the aqueous cleavage of the Si-Si bond of SiH-Si under the dimer of a nine-atom cage cut from Si(100) and capped with H (a cluster model of silicon) by HF, 3 further explicit waters, etchant at 1 mol/L, an alternative to the lowest path found, direct path with no adduct / r2SCAN-D4/SMD//B3LYP-D4 (remark: this method missed its lab check) / free energy of activation ΔG_act (25 °C, max. rise from reactants or any prior minimum) 116.9 kJ mol⁻¹